Computed values

KBiRu2O6 [Imm2, orthorhombic], under uniaxial strain of -4.5% in the [001] direction, other dimensions fixed by r²SCAN → mean distance to the nearest neighbour 2.045 Å, shortest distance from K to its first shell of neighbours 2.425 Å, longest distance from K to its first shell of neighbours 2.597 Å
Mg6SeTe5 [Cmmm, orthorhombic], +2.4% biaxial strain parallel to (001), zero out-of-plane strain by r²SCAN → mean distance to the nearest neighbour 2.882 Å, shortest distance from Te to its first shell of neighbours 2.937 Å, longest distance from Te to its first shell of neighbours 3.340 Å
HfTi3Si8 [Amm2, orthorhombic], -3% biaxial strain parallel to (100), zero out-of-plane strain by GGA-PBEsol → mean distance to the nearest neighbour 2.466 Å, shortest distance from Si to its first shell of neighbours 2.358 Å, longest distance from Si to its first shell of neighbours 3.046 Å
Sr2LuNbO6 [Amm2, orthorhombic], using the Sr2ScNbO6 cell parameters by DFT-LDA → mean distance to the nearest neighbour 2.067 Å, mean distance from the Lu site to its 6 nearest neighbours 2.052 Å
klockmannite CuSe [P63/mmc], +3% biaxial strain in the (0001) plane, other dimensions held by GGA-PBEsol → mean distance to the nearest neighbour 2.405 Å, shortest distance from Cu to its first shell of neighbours 2.355 Å, longest distance from Cu to its first shell of neighbours 2.459 Å
GeSi2N4 [Pm, monoclinic], under uniaxial strain of -3% in the [001] direction, other dimensions fixed by GGA-PBE → mean distance to the nearest neighbour 1.746 Å, shortest distance from Si to its first shell of neighbours 1.708 Å, longest distance from Si to its first shell of neighbours 1.777 Å
Zn5S3Se2 [R3m], +3% shear strain between [0001] and [1-100] by GGA-PBEsol → mean distance to the nearest neighbour 2.343 Å, shortest distance from Se to its first shell of neighbours 2.399 Å, longest distance from Se to its first shell of neighbours 2.441 Å
Mn5FeSn2 [Amm2, orthorhombic], using the Mn5FeGe2 cell parameters by r²SCAN → mean distance to the nearest neighbour 2.611 Å, mean distance from the Sn site to its 12 nearest neighbours 2.717 Å
KLaZrTiO6 [I-4, tetragonal], +3% biaxial strain parallel to (001), zero out-of-plane strain by r²SCAN → mean distance to the nearest neighbour 2.143 Å, shortest distance from O to its first shell of neighbours 1.976 Å, longest distance from O to its first shell of neighbours 2.142 Å
TiTaN [Cmmm], +3.6% shear strain between [100] and [001] by GGA-PBE → mean distance to the nearest neighbour 2.077 Å, shortest distance from Ta to its first shell of neighbours 2.092 Å, longest distance from Ta to its first shell of neighbours 2.170 Å
RuIrSi4 [R-3m, rhombohedral], using the RuCoSi4 cell parameters by GGA-PBEsol → mean distance to the nearest neighbour 2.365 Å, mean distance from the Ir site to its 8 nearest neighbours 2.389 Å
CoNiGe2 [Pmc21], +3.38% shear strain between [100] and [010] by GGA-PBE → mean distance to the nearest neighbour 2.344 Å, shortest distance from Co to its first shell of neighbours 2.340 Å, longest distance from Co to its first shell of neighbours 2.951 Å
SnSi2O6 [C2], -2.4% biaxial strain in the (001) plane, other dimensions held by GGA-PBE → mean distance to the nearest neighbour 1.675 Å, shortest distance from O to its first shell of neighbours 1.636 Å, longest distance from O to its first shell of neighbours 1.653 Å
ScPb3B3 [R3m, rhombohedral], using the ScGa3B3 cell parameters by GGA-PBEsol → mean distance to the nearest neighbour 1.838 Å, mean distance from the Pb site to its 3 nearest neighbours 2.397 Å
InGaTe2, 2D form by GGA-PBEsol → mean distance to the nearest neighbour 2.677 Å, height between the outermost atoms 5.281 Å, lattice constant a 4.162 Å, mean distance from the Te site to its 3 nearest neighbours 2.753 Å
ScHf2Nb [Pmm2, orthorhombic], +1.5% biaxial strain parallel to (001), zero out-of-plane strain by GGA-PBE → mean distance to the nearest neighbour 3.087 Å, shortest distance from Hf to its first shell of neighbours 3.060 Å, longest distance from Hf to its first shell of neighbours 3.290 Å